{"compound": "Al(C₂H₅)₂Cl adsorbed on η2-CuAl(001) terminated by Al and Cu (axes b < c < a)", "method": "optB88-vdW//rev-vdW-DF2", "remark": "the same calculation in rev-vdW-DF2 missed its lab check", "ΔE_ads (negative for stable adsorption) [eV]": -1.86, "ΔEf [Al(s), CH₄(g), HCl(g), H₂(g) reference] [eV]": -0.36}
{"compound": "reaction H2* + Br* → HBr* + H* on Sc/Si-terminated ScSi(010) (axes c < a < b)", "method": "harmonic transition-state theory on rev-vdW-DF2", "remark": "this method missed its lab check on barriers; probably too high; no saddle, and the path may rise further", "200 °C forward rate constant per site at unit coverages, log10(k/s⁻¹)": -8.9, "300 °C forward rate constant per site at unit coverages, log10(k/s⁻¹)": -5.1, "400 °C forward rate constant per site at unit coverages, log10(k/s⁻¹)": -2.5}
{"compound": "S absorbed interstitially beneath the Si-terminated RhSi(011) surface (MnP-type structure)", "system": "in the b < a < c setting, S surface density 1.3 atoms/nm², most stable site in the first 2.15 Å below the surface", "method": "BEEF-vdW on rescaled rev-vdW-DF2 geometries", "remark": "the same calculation in rev-vdW-DF2 missed its lab check on pure metals; metastable, as a structure with a displaced host atom lies over 1 eV lower", "energy of absorption of sulfur with respect to gaseous H₂S minus H₂ (negative when exothermic) [eV]": 2.92, "energy with respect to surface-adsorbed S [eV]": 3.76}
{"compound": "one Al atom on free-standing pristine monolayer 1T-ZrS2", "method": "r2SCAN+rVV10", "remark": "not checked against measurements; may not be converged", "trans-sheet penetration energy barrier measured from the deepest adsorption or binding site [eV]": 2.96}